GdMnSi (space group P4/nmm), +1% biaxial strain in the (100) plane; PET-OMat-S (machine-learned potential); energy relative to the unstrained cell 1.333 meV/atom; mean in-plane stress, positive in tension 1.105 GPa